When Cr1 Fe1 O6 Te1 [P-421m] is calculated with r2SCAN+U, the formation energy is -1.71 eV/atom.
Measurements on Ag1 Sc1 Se2 (orthorhombic, AgErSe2 type, P212121) find a density of 5.33 g/cm³ (X-ray density). We ran HSEsol on Ag1 Sc1 Se2 [P-3m1] and found that its theoretical least direct gap is 2.04 eV, its density is 6.11 g/cm³ and its energy above competing phases is -11 meV/atom.
When V2W2GeC3 [P-6m2] (no spin) is calculated with r²SCAN, the volume is 11.1 Å³/atom.
When Cs2 I6 Tl1 Y1 [Fm-3m] is calculated with HSEsol, the magnetic moment is 0.00 μB/atom.
We ran PBE on Cs2LaIO6 [Fm-3m] and found that its volume is 17.0 Å³/atom.
When Cr2 F11 K4 Mg1 [C2/c] is calculated with r2SCAN+U, the density is 3.09 g/cm³.
When Pt2 Si1 Sn1 [Pmn21] (compare: mixture) is calculated with RPBE, the band gap in RPBE is 0.00 eV.
When strontium aluminate [C2] is calculated with r²SCAN, the magnetic moment is 0.00 μB/atom.
We ran r²SCAN on MnNi4RuPt2 [I4/mmm] and found that its magnetic moment is 1.23 μB/atom.
We ran r²SCAN on iota-phase Ce7O12 and found that its density is 6.57 g/cm³, its energy above competing phases is -22 meV/atom, its cohesive energy is 7.01 eV/atom and its states at Fermi level is 1.57 per eV per atom.
Measurements on CuBr2 (C2/m) find a density of 4.77 g/cm³ (monoclinic, 298 K) and a cohesive energy of 169 kcal/mol (298 K). When copper(II) bromide [C2/m] is calculated with r2SCAN+rVV10, the density is 4.93 g/cm³ and the cohesive energy is 2.79 eV/atom.
When Ta7 Te4 [I-4m2] is calculated with PBE, the formation energy is -0.05 eV/atom.
We ran r2SCAN+rVV10 on TlAu4I5 [Cmm2] and found that its magnetic moment is 0.00 μB/atom.
We ran r2SCAN+rVV10 on Ag1 I6 Nb1 [C2221] and found that its density is 5.37 g/cm³, its energy above competing phases is 45 meV/atom and its cohesive energy is 2.75 eV/atom.
We ran r²SCAN on I1 Sb1 Sr2 [R-3m] and found that its formation energy is -1.58 eV/atom.
When CsRbH2 [R-3m] (gap: HSE06, wavelength: 589, thickness: 500) is calculated with r2SCAN+rVV10, the theoretical Kane energy of the transition across the least direct gap is 1.36 eV.
We ran r2SCAN+rVV10 on Cl2 Cu3 O4 Sr2 [I4/mmm] and found that its bulk modulus is 67 GPa.
We ran HSE06 on magnesium oxalate [P21/c] and found that its theoretical band gap is 5.45 eV.
When Pt1 Sn1 Sr1 [Pnma] is calculated with r²SCAN, the density is 9.11 g/cm³, the cohesive energy is 4.51 eV/atom and the states at Fermi level is 0.39 per eV per atom.
When Rb2CuTaSe4 [Fddd] is calculated with PBE, the theoretical band gap is 1.59 eV.
We ran PBE on Mo1 N3 V2 [R-3m] and found that its theoretical band gap is 0.00 eV.
When Cu1 K2 O6 Pd3 [R-3m] is calculated with PBEsol+DMFT at 600 K, the magnetic ions' share of the states at the poorer edge of the gap by DMFT, taken as 0 if there is no gap or a wide band sets it is 0.0 %.
When Br1 I1 Mn1 [Pmn21] is calculated with r²SCAN, the density is 4.83 g/cm³, the energy above competing phases is 65 meV/atom and the cohesive energy is 2.91 eV/atom.
When V2WO6 [P-31m] is calculated with r2SCAN+rVV10, the magnetic moment is 0.44 μB/atom.
When Pt3Te2Se4 [C2/m] is calculated with r²SCAN, the spin polarisation of the current, negative for the minority spin is 0.0 %.
When Fe1 Ge1 Mn1 [P-3m1] is calculated with PBE, the formation energy is -0.08 eV/atom.
When Be2 Br11 Tl3 [P321] is calculated with a fit to the RPA's screening (on r2SCAN's bands), the inverse range of the screening is 1.17 Å⁻¹.
We ran r²SCAN on K2NpF6 [P-62m] and found that its formation energy is -3.65 eV/atom.
When O6 Pb3 W1 [R3] is calculated with r²SCAN, the density is 9.41 g/cm³, the energy above competing phases is 62 meV/atom and the cohesive energy is 5.04 eV/atom.
When Ba2 Ir1 S6 V1 [P-3m1] is calculated with r2SCAN+rVV10, the density is 5.35 g/cm³, the energy above competing phases is 62 meV/atom and the cohesive energy is 4.99 eV/atom.
We ran DD-r2SCANH with spin-orbit coupling on Ca2AuO2Cl [R-3m] and found that its excess of the least direct gap over the band gap by DD-r2SCANH is 0.00 eV.
We ran r²SCAN on Li1 Lu1 O2 [C2/m] and found that its formation energy is -3.15 eV/atom.